| compound | case | theory | remark | base-10 logarithm of the per-site net rate in s⁻¹ at 250 °C, assuming no competing reactions | base-10 logarithm of the per-site net rate in s⁻¹ at 400 °C, assuming no competing reactions | base-10 logarithm of the per-site net rate in s⁻¹ at 550 °C, assuming no competing reactions |
|---|---|---|---|---|---|---|
| dehydrated amorphous SiO₂ with 1.4 free OH groups per nm² and strained, exposed Si atoms | reaction MoCl5 → MoCl4* + Cl* at a full inhibitor layer of aniline (bound by aniline → C6H6N* + H*; 1.4 per nm²), less one molecule per cell,, in-plane cell area 1.45 nm², pressure of the gas 10 Pa | transition-state theory on optB88-vdW//r2SCAN+rVV10 | not checked against measurements; one patch of a glass that a learned potential made; the product can fall back, so it assumes a further step that takes 1 s; the slab has a lower form; with estimated vibrations | 4.0 | 0.7 | -1.9 |